According to r²SCAN+U, Na2TlNiO4 (P2/m) has a mean Bader basin volume (Na) of 7.9 Å³, a mean Bader basin volume (Tl) of 15.4 Å³, a mean Bader basin volume (Ni) of 8.4 Å³ and a mean Bader basin volume (O) of 13.6 Å³.
At the r²SCAN+rVV10 level, Y4RhTe2S (P2/m) shows a mean Bader basin volume (Y) of 16.2 Å³, a mean Bader basin volume (Rh) of 33.8 Å³, a mean Bader basin volume (Te) of 39.6 Å³ and a mean Bader basin volume (S) of 28.7 Å³.